Calculated properties

| Formula | Symmetry | Functional | Result |
|---|---|---|---|
| Ge9Ta | P-31m, No. 162 | r²SCAN | crystal density 6.99 g/cm3; E_compound − E_competing phases 326 meV atom⁻¹; E_coh 4.03 eV atom⁻¹; electronic density of states at the Fermi level N(EF) 0.47 per eV per atom |
| AsPdRh | P4/nmm, No. 129 | r²SCAN | crystal density 10.12 g/cm3; E_compound − E_competing phases -32 meV atom⁻¹; E_coh 4.63 eV atom⁻¹; electronic density of states at the Fermi level N(EF) 0.14 per eV per atom |
| FeAl3O6 | P-6m2 | r2SCAN+rVV10 | crystal density 4.09 g/cm3; E_compound − E_competing phases 172 meV atom⁻¹; E_coh 6.11 eV atom⁻¹ |
| CCuSr | P1, No. 1 | r²SCAN | crystal density 5.08 g/cm3; E_compound − E_competing phases 39 meV atom⁻¹; E_coh 4.52 eV atom⁻¹; electronic density of states at the Fermi level N(EF) 0.19 per eV per atom |